Calculated properties

| compound | symmetry | case | method | remark | result |
|---|---|---|---|---|---|
| Sn2GeSiO8 | Cmmm | - | r2SCAN | - | lattice constant a 6.346 Å; lattice constant b 6.480 Å; lattice constant c 6.004 Å; density 6.270 g/cm³; mean distance to the nearest neighbour 1.860 Å; mean distance from Sn to its 6 nearest neighbours 2.041 Å |
| Co4AgAuZn2 | P21/m | superlattice period 2 + 2 | LDA | - | energy of formation 0.2 eV per atom |
| Sb2Se2Te | - | ultrathin sheet | HSE06 | - | calculated smallest direct gap 1.354 eV |
| MoSTe | - | ultrathin sheet, bilayer, parallel stacking, Te over Mo | LDA | doubtful | work function 6.1 eV |